r²SCAN+rVV10 predicts that RhSbF8 (C2/m) has a density of 5.14 g/cm³ and a cohesive energy of 3.62 eV/atom.
DFT (r2SCAN) predicts that Rb2In2HfO6 (C2/m) has a density of 6.15 g/cm³, an energy above competing phases of 31 meV/atom and a cohesive energy of 4.98 eV/atom.
r²SCAN+rVV10 predicts that Mg2PoSe (I-42d) has a density of 4.54 g/cm³, an energy above competing phases of 30 meV/atom and a cohesive energy of 3.27 eV/atom.
DFT (r2SCAN) predicts that Er2ZrNi2 (R-3) has a density of 8.93 g/cm³, an energy above competing phases of 45 meV/atom and a states at Fermi level of 1.05 per eV per atom.